DFT results

rhombohedral Rh4As4TeSe3 (R3, no. 146) | HSE06 | incompressibility 146 GPa
orthorhombic Mg2NiGa3 (Cmcm, no. 63), (010) surface plane, t_film = 8.5 Å | r2SCAN | surface energy per unit area 1.18 J/m²
cubic La4Sn3 (I-43d, no. 220) | optB88-vdW (remark: doubtful: it includes the strain energy of another functional's geometry) | formation energy per atom -0.78 eV atom⁻¹
monoclinic SnGe3 (C2/m, no. 12) | r2SCAN | a-axis lattice constant 13.86 Å | lattice constant b 4.162 Å | length of lattice vector c 14.49 Å